First-principles data

MgZnO$_2$ (R-3m) by LDA (VWN) (remark: doubtful: it includes the strain energy of another functional's geometry) → relative energy E$_{rel}$ (reference: Cm structure) -13.77 meV atom⁻¹
SiC (P-6m2) by MACE-MPA-0 (machine-learned potential) → relative energy E$_{rel}$ (reference: Cm structure) 634.7 meV atom⁻¹
orthorhombic LaYO$_3$, relaxed from Pna2_1 by DFT (PBE) → relative energy E$_{rel}$ (reference: Cm structure) -23.91 meV atom⁻¹
CuAu-ordered GaAlN$_2$ by DFT (LDA) (remark: doubtful: it includes the strain energy of another functional's geometry) → relative energy E$_{rel}$ (reference: Cm structure) 5.47 meV atom⁻¹
Cd4SeTe3 (Pmm2) by RPBE (remark: doubtful: it includes the strain energy of another functional's geometry) → relative energy E$_{rel}$ (reference: Cm structure) -5.40 meV atom⁻¹
GeC (P-6m2) by PET-OMat-S (machine-learned potential) → relative energy E$_{rel}$ (reference: Cm structure) 876.9 meV atom⁻¹
InAlSb2 (R3m) by PET-OMAD-S+D3(BJ) (machine-learned potential) → relative energy E$_{rel}$ (reference: Cm structure) 2.84 meV atom⁻¹
zinc-blende SiGe (F-43m) by DFT (r2SCAN) (remark: doubtful: it includes the strain energy of another functional's geometry) → relative energy E$_{rel}$ (reference: Cm structure) 7.62 meV atom⁻¹
ZnSiO$_3$ (Pnma) by DFT (r2SCAN) (remark: doubtful: it includes the strain energy of another functional's geometry) → relative energy E$_{rel}$ (reference: Cm structure) -80.55 meV atom⁻¹
Ta$_2$O$_5$ (I4/mmm) by rSCAN (remark: doubtful: it includes the strain energy of another functional's geometry) → relative energy E$_{rel}$ (reference: Cm structure) 112.9 meV atom⁻¹
SiSn (F-43m) by PET-OMat-S (machine-learned potential) → relative energy E$_{rel}$ (reference: Cm structure) 16.96 meV atom⁻¹
InAlN$_2$ (Pna2$_1$) by DFT (r2SCAN) → relative energy E$_{rel}$ (reference: Cm structure) -72.57 meV atom⁻¹
SnGe (P6$_3$/mmc) by SCAN (remark: doubtful: it includes the strain energy of another functional's geometry) → relative energy E$_{rel}$ (reference: Cm structure) 169.1 meV atom⁻¹
CuZr (Pm-3m) by DFT (PBE) (remark: doubtful: it includes the strain energy of another functional's geometry) → relative energy E$_{rel}$ (reference: Cm structure) 28.19 meV atom⁻¹
CuPt-ordered InGaAs$_2$ (R3m) by DFT (PBE) → relative energy E$_{rel}$ (reference: Cm structure) 1.95 meV atom⁻¹